compound & space group & system & functional & remark & result \\
\hline
InCuMg$_{2}$S$_{4}$ & I$\bar{4}$2m & - & DFT-r2SCAN & - & lowest optical-branch frequency at the BZ center (negative for an imaginary mode) 80.94 1/cm; average lattice thermal conductivity at 300 K 8.317 W/m·K; phonon thermal conductivity perpendicular to the c-axis at 300 K 9.088 W/m·K; c-axis lattice thermal conductivity at 300 K 6.776 W/m·K; direction-averaged lattice contribution to the thermal conductivity at 300 K with every element isotopically pure 8.389 W/m·K \\
cobalt metaphosphate & P$\bar{3}$1m & - & PET-OMat-S (machine-learned potential) & not the ground state & lowest optical-branch frequency at the BZ center (negative for an imaginary mode) 204.1 1/cm \\
kesterite copper zinc germanium sulfide & - & - & PET-OMAD-S+D3(BJ) (machine-learned potential) & - & lowest optical-branch frequency at the BZ center (negative for an imaginary mode) 72.85 1/cm \\
Al$_{3}$P$_{2}$As & I$\bar{4}$m2 & +1.5% equibiaxial strain in (001), other strain components zero & GFN1-xTB (tight binding) & - & lowest optical-branch frequency at the BZ center (negative for an imaginary mode) 86.31 1/cm \\
YBaSe$_{2}$F & P4/mmm & biaxial ε$_{∥}$ = -2%, (001) plane & DFT-r2SCAN & - & lowest optical-branch frequency at the BZ center (negative for an imaginary mode) 45.89 1/cm; ⟨ε$_{∞}$⟩ 5.100; directionally averaged long-wavelength refractive index 2.258; birefringence n$_{∥}$ − n$_{⊥}$ relative to the optic axis -0.322 \\
Au$_{2}$YGe$_{2}$ & I4/mmm & - & HSEsol & - & lowest optical-branch frequency at the BZ center (negative for an imaginary mode) 37.37 1/cm \\
TaBiSe$_{4}$ & I4$_{1}$/a & - & DFT-r2SCAN & - & lowest optical-branch frequency at the BZ center (negative for an imaginary mode) -31.39 1/cm \\
CuNa$_{2}$PS$_{4}$ & I$\bar{4}$ & lattice parameters set to Ag$_{2}$CuPS$_{4}$ values & DFT-PBEsol & - & lowest optical-branch frequency at the BZ center (negative for an imaginary mode) -49.46 1/cm; ⟨ε$_{∞}$⟩ 5.487; directionally averaged long-wavelength refractive index 2.342; birefringence n$_{∥}$ − n$_{⊥}$ relative to the optic axis 0.220 \\
CaAl2O4 & P21/m & -1.6% biaxial strain in the (001) plane & SevenNet-0 (machine-learned potential) & - & lowest optical-branch frequency at the BZ center (negative for an imaginary mode) 136.8 1/cm \\
AlZn$_{3}$Ni$_{4}$ & I4/mmm & P = 5 GPa & DFT-PBEsol & - & lowest optical-branch frequency at the BZ center (negative for an imaginary mode) 170.3 1/cm \\
Cu$_{9}$Au$_{2}$Ag & P$\bar{3}$m1 & - & MACE-MPA-0 (machine-learned potential) & - & lowest optical-branch frequency at the BZ center (negative for an imaginary mode) 63.91 1/cm \\
Sn$_{3}$Si$_{5}$ & I$\bar{4}$2m & - & DFT-PBEsol & - & lowest optical-branch frequency at the BZ center (negative for an imaginary mode) 71.46 1/cm \\
Cd$_{2}$YPO$_{6}$ & R$\bar{3}$ & - & SevenNet-0 (machine-learned potential) & - & lowest optical-branch frequency at the BZ center (negative for an imaginary mode) 67.04 1/cm \\
hydrogen & P6$_{3}$/mmc & P = 2 GPa & PET-MAD-S 1.6+D3(BJ) (machine-learned potential) & - & lowest optical-branch frequency at the BZ center (negative for an imaginary mode) -352.0 1/cm \\
BeLiKTe$_{2}$ & P3m1 & - & PET-OMAD-S+D3(BJ) (machine-learned potential) & - & lowest optical-branch frequency at the BZ center (negative for an imaginary mode) 62.21 1/cm \\
MgGeBi2 & I-42d & - & N12 & - & lowest optical-branch frequency at the BZ center (negative for an imaginary mode) 17.99 1/cm \\
NbTa$_{3}$Rb$_{4}$O$_{12}$ & Im$\bar{3}$m & - & r²SCAN+D3(BJ) & - & lowest optical-branch frequency at the BZ center (negative for an imaginary mode) -165.6 1/cm; ⟨ε$_{∞}$⟩ 5.351; directionally averaged long-wavelength refractive index 2.313; birefringence n$_{∥}$ − n$_{⊥}$ relative to the optic axis 0.000 \\
Al$_{2}$InPAs$_{2}$ & Immm & - & DFT-r2SCAN & - & lowest optical-branch frequency at the BZ center (negative for an imaginary mode) 86.66 1/cm \\
Ca3Sn2PbSe6 & C2/m & - & DFT-r2SCAN & - & lowest optical-branch frequency at the BZ center (negative for an imaginary mode) -31.48 1/cm \\
Al$_{2}$Mo$_{3}$V$_{3}$C$_{4}$ & P$\bar{3}$m1 & - & DFT-PBEsol & - & lowest optical-branch frequency at the BZ center (negative for an imaginary mode) 69.05 1/cm \\
silver phosphate & P$\bar{3}$m1 & +1% [11$\bar{2}$0] uniaxial strain & DFT-PBEsol & - & lowest optical-branch frequency at the BZ center (negative for an imaginary mode) 37.59 1/cm \\
TiSe2 & Pbcn & - & GFN1-xTB (tight binding) & doubtful: it relaxed to a cell whose proportions differ from the given one's by over 8% & lowest optical-branch frequency at the BZ center (negative for an imaginary mode) 41.90 1/cm \\
Hg$_{2}$Mg$_{2}$SSe$_{3}$ & P3m1 & - & DFT-r2SCAN & - & lowest optical-branch frequency at the BZ center (negative for an imaginary mode) 18.06 1/cm \\
IrCdKH$_{6}$ & F$\bar{4}$3m & - & PET-MAD-S 1.6 (machine-learned potential) & - & lowest optical-branch frequency at the BZ center (negative for an imaginary mode) -31.17 1/cm \\
Rb3WO3F3 & R3 & - & CHGNet 0.3.0 (machine-learned potential) & - & lowest optical-branch frequency at the BZ center (negative for an imaginary mode) 43.41 1/cm \\
BiZr$_{2}$NaTe$_{2}$ & R$\bar{3}$m & P = 1.5 GPa & DFT-HSE06 & - & lowest optical-branch frequency at the BZ center (negative for an imaginary mode) 75.40 1/cm \\
YSH & P6$_{3}$/mmc & biaxial ε$_{∥}$ = -2%, (11$\bar{2}$0) plane & DFT-HSE06 & - & lowest optical-branch frequency at the BZ center (negative for an imaginary mode) 132.4 1/cm \\
SnSi$_{3}$Ge$_{4}$ & P3m1 & P = 1 GPa & DFT-r2SCAN & - & lowest optical-branch frequency at the BZ center (negative for an imaginary mode) 48.43 1/cm \\
Mg$_{3}$Se$_{2}$Te & I$\bar{4}$m2 & - & DFT-PBEsol & - & lowest optical-branch frequency at the BZ center (negative for an imaginary mode) 53.02 1/cm; ⟨ε$_{∞}$⟩ 5.093; phonon thermal conductivity perpendicular to the c-axis at 300 K 9.339 W/m·K; directionally averaged long-wavelength refractive index 2.257; birefringence n$_{∥}$ − n$_{⊥}$ relative to the optic axis 0.004 \\
GaNi$_{4}$Zr & F$\bar{4}$3m & - & PET-OMat-S (machine-learned potential) & - & lowest optical-branch frequency at the BZ center (negative for an imaginary mode) 21.55 1/cm \\
BeZnSeTe & R3m & - & SevenNet-l3i5+D3(BJ) (machine-learned potential) & - & lowest optical-branch frequency at the BZ center (negative for an imaginary mode) 31.09 1/cm \\
Ca3AsBr3 & Pm-3m & - & DFT-r2SCAN & - & lowest optical-branch frequency at the BZ center (negative for an imaginary mode) 44.90 1/cm; ⟨ε$_{∞}$⟩ 4.530; directionally averaged long-wavelength refractive index 2.128; birefringence n$_{∥}$ − n$_{⊥}$ relative to the optic axis 0.000 \\